| Formula | Symmetry | System | Theory | Result |
|---|---|---|---|---|
| Zn$_7$Al | No. 225 | - | PET-OMAD-S (machine-learned potential) | C11 159.0 GPa; C12 85.86 GPa; C44 -3.07 GPa |
| Sc$_6$Zn$_6$SnPb$_2$ | No. 12 | P = 6 GPa | GGA-PBEsol | atomic volume 17.8 A^3/atom |